DFT results

Cu2InAlO4 (space group R-3m) by RPBE+D3 (remark: doubtful) -> hole conductivity effective mass (directional harmonic mean) 2.232 m0
trigonal Pb₂SnSe₃ (space group P3̄m1) by GGA-PBEsol -> volume 27.7 A^3/atom
InBPAs (space group P3m1), (11-20) surface, 5.6 Å film by r²SCAN (remark: doubtful: it includes the strain energy of another functional's geometry) -> specific surface energy 0.40 J m⁻²
tetragonal GeSiO₄ (space group P4̄2₁m) by GGA-PBEsol -> a-axis length 4.319 Å, unit-cell parameter c 5.596 Å, density 5.240 g/cm3, mean distance to the closest neighbouring atom 1.801 Å, smallest interatomic separation 1.784 Å